{"compound": "NiAuGa₄ (102)", "space_group": "P4/mmm, tetragonal", "system": "NSP calculation", "method": "r2SCAN", "work function [eV]": 4.4}
{"compound": "Ti4CN3", "space_group": "R-3m", "method": "isotropic Eliashberg theory in r²SCAN", "superconducting temperature by isotropic Eliashberg theory in r2SCAN, with any correction for spin-orbit coupling [K]": 5.9}